First-principles data

[r2SCAN] zinc-blende InP (F-43m), Ru on In's site, net spin 1 μB at charge 0 and 2 μB at charge -1 (remark: one charge would lose its carrier to a band; this method missed its lab check): (−1/0) CTL above the VBM = 1.11 eV, (−1/0) CTL below the CBM = -0.08 eV
[r2SCAN] alpha-quartz SiO₂ (P3₂21, trigonal), hydrogen-fluorine pair (Hᵢ–F_O), net magnetization 1 μB (q = -1), 0 μB (q = -2) (remark: it has rearranged away from the named sites; one charge is never the lowest (negative U); the pair isn't bound at some charges; this method missed its lab check): (−2/−1) CTL above the VBM = 5.48 eV, (−2/−1) CTL below the CBM = 1.13 eV
[HSE06] corundum (Al₂O₃), vacancy-germanium pair (V_O–Ge_Al), net magnetization 0 μB (q = +1), 1 μB (q = 0): (0/+1) CTL above the VBM = 5.71 eV, (0/+1) CTL below the CBM = 2.40 eV
[HSE06] 3C-SiC (F-43m, cubic), tungsten substitutional on silicon, net magnetization 0 μB (q = +2), 1 μB (q = +1): (+1/+2) CTL above the VBM = 1.10 eV, (+1/+2) CTL below the CBM = 1.12 eV
[r²SCAN with HSE06 band edges] ferroelectric LiNbO₃, iridium substitutional on lithium (remark: spin-orbit coupling matters here, and is left out; less sure for a partly filled d or f shell; an unsure finite-size correction; the host's gap is unsure): (+4/+5) CTL above the VBM = 1.48 eV, (+4/+5) CTL below the CBM = 3.55 eV
[r2SCAN] bixbyite Y₂O₃, cobalt substitutional on yttrium, lowest-energy configuration for each charge state (remark: its two charges lie on unlike sites or axes; not checked against measurements): (−2/−1) CTL above the VBM = 3.95 eV, pressure coefficient of the (-1/-2) transition level relative to the valence band maximum = 58 meV/GPa, pressure coefficient of E_C − ε(-1/-2) = -31 meV/GPa
[r2SCAN] baddeleyite (ZrO₂), scandium-nitrogen pair (Sc_Zr–N_O), lowest-energy configuration for each charge state (remark: the pair may not be bound; its two charges lie on unlike sites or axes; not checked against measurements): (−2/+1) CTL above the VBM = 1.39 eV, pressure coefficient of the (+1/-2) transition level relative to the valence band maximum = 6 meV/GPa, pressure coefficient of E_C − ε(+1/-2) = -5 meV/GPa
[r²SCAN+rVV10 with HSE06 band edges] Ge₄SeS₃ (P-1, triclinic), rhodium substitutional on germanium, ordered alloy, Wyckoff 2i, site coordination 2 S + 1 Se, d_avg = 2.48 Å (remark: a lower state may be missing; less sure for a partly filled d or f shell): (0/+1) CTL above the VBM = 0.41 eV, (0/+1) CTL below the CBM = 1.21 eV, (−1/0) CTL above the VBM = 0.75 eV, (−1/0) CTL below the CBM = 0.87 eV
[HSE06] bixbyite In2O3 (Ia-3), Ga on In's site next to interstitial O, in its lowest form at each charge (remark: not checked against measurements): (0/+1) CTL above the VBM = 1.11 eV, pressure coefficient of the (+1/0) transition level relative to the valence band maximum = -11 meV/GPa, pressure coefficient of E_C − ε(+1/0) = 48 meV/GPa
[G0W0 from r²SCAN + r²SCAN relaxation energies] rhombohedral LaAlO₃ (R-3c, rhombohedral), interstitial molybdenum (remark: a lower state may be missing; the guest may have taken a host atom's site; less sure for a partly filled d or f shell; r2SCAN misplaces the host's 4f levels; an unsure finite-size correction; the host's gap may be too narrow; not converged with the cell's size; not checked against measurements): (+5/+6) CTL above the VBM = 1.57 eV
[r²SCAN+rVV10 with HSE06 band edges + a hydrogenic model with r²SCAN's band mass] rock-salt PbSe (Fm-3m), Na on Pb's site (remark: spin-orbit coupling matters here, and is left out; this method missed its lab check): (−1/0) CTL above the VBM = 0.00 eV, (−1/0) CTL below the CBM = 0.72 eV
[HISS] beta-Si3N4 (P63/m), O on N's site next to a vacancy of N, on the N site with 3 Si neighbours at a mean 1.73 Å and the N site with 3 Si neighbours at a mean 1.74 Å, net spin 0 μB at charge 0 and 1 μB at charge -1, in a metastable form at charge 0 (remark: this method missed its lab check): (−1/0) CTL above the VBM = 3.78 eV, (−1/0) CTL below the CBM = 2.85 eV